At the r2SCAN+rVV10 with HSE06 band edges level, the ZnS (110) (F-43m)/AlP (110) (F-43m) interface (remark: this method missed its lab check) shows a ΔEc (ZnS relative to AlP) of 0.50 eV.

According to HSE, the ZnS (110) (F-43m)/GaP (110) (F-43m) interface (remark: this method missed its lab check) has a ΔEc (ZnS relative to GaP) of 0.09 eV.